DFT results

When monoclinic PbMn2Br6 [C2/m] is calculated with r²SCAN + spin-orbit coupling, the magnetic anisotropy energy density is 0.021 MJ/m³ and the magnetocrystalline anisotropy energy is 0.017 meV per magnetic atom. We ran r²SCAN + spin-orbit coupling on rhombohedral Ni2Cu3 [R-3m] and found that its magnetic anisotropy energy density is 0.093 MJ/m³ and its magnetocrystalline anisotropy energy is 0.016 meV per magnetic atom. We ran r²SCAN + spin-orbit coupling on tetragonal CrPd6Te2 [I4mm] and found that its magnetic anisotropy energy density is 1.44 MJ/m³ and its magnetocrystalline anisotropy energy is 1.5 meV per magnetic atom. We ran r²SCAN + spin-orbit coupling on tetragonal Ti3MnCo2 [P4/mmm] and found that its magnetic anisotropy energy density is -0.011 MJ/m³ and its magnetocrystalline anisotropy energy is -0.0027 meV per magnetic atom. When Mn3Co [Immm] is calculated with r²SCAN + spin-orbit coupling, the magnetic anisotropy energy density is 0.75 MJ/m³ and the magnetocrystalline anisotropy energy is 0.060 meV per magnetic atom. When rhombohedral Mg2Al3VS8 [R-3m] is calculated with r²SCAN + spin-orbit coupling, the magnetic anisotropy energy density is 0.0064 MJ/m³ and the magnetocrystalline anisotropy energy is 0.011 meV per magnetic atom. When tetragonal CrRh5P [P4/mmm] is calculated with r²SCAN + spin-orbit coupling, the magnetic anisotropy energy density is 0.10 MJ/m³ and the magnetocrystalline anisotropy energy is 0.061 meV per magnetic atom. We ran r²SCAN + spin-orbit coupling on monoclinic LiGa4VO8 [C2/m] and found that its magnetic anisotropy energy density is 0.0008 MJ/m³ and its magnetocrystalline anisotropy energy is 0.0007 meV per magnetic atom.